Simulation summary

DFT-HSE06 predicts that Te on O's site in monoclinic ZrO2 (P21/c) (charge +1, spin 1/2, on the O site with 3 Zr at a mean 2.09 Å, about C1 symmetry, nucleus: O with 4 Zr at 2.18 to 2.30 Å and 1 O at 2.51 Å, 2.88 Å from the atom with the most spin) (remark: this charge is never the stable one) has a smallest-magnitude principal value of the ¹⁷O hyperfine tensor of -20.9 MHz, an intermediate-magnitude principal value of the ¹⁷O hyperfine tensor of -21.0 MHz, a principal component of A(¹⁷O) with the largest absolute value of -41.5 MHz and a core correction A<sub>1c</sub> to the ¹⁷O Fermi-contact hyperfine coupling of 5.42 MHz.